First-principles data

[r²SCAN] V4W5 in I4/mmm, no. 139, (100) face, slab thickness = 9.2 Å: average nearest-neighbour interatomic distance = 2.615 Å, film thickness t from the outermost nuclear positions = 7.587 Å, shortest interatomic distance = 2.587 Å
[r²SCAN] Mg5In4Al in P4/mmm, (110) surface, 4.5 Å film: average nearest-neighbour interatomic distance = 3.006 Å, film thickness t from the outermost nuclear positions = 2.509 Å, shortest interatomic distance = 2.684 Å